Computed values

## TiCu$_2$Ge (P4/mmm), neutral copper vacancy, 32-atom cell
HSE results
density of states within about 0.4 eV of the Fermi level: 0.382 states/eV per atom

## SrPb$_2$F$_6$(001) slab (Immm), 12.4 Å film
rev-vdW-DF2 results
electron affinity: 2.2 eV

## triclinic BiNbO$_4$, silicon incorporated on the oxygen sublattice (site 6 of 8), 1 in 16
r²SCAN+D3(BJ)-ATM results
substitution energy: 7.2 eV

## InAl$_2$NAs$_2$(11$\bar{2}$0) slab (P3m1), 9.6 Å film
GGA-PBEsol results
surface energy: 0.7 J/m²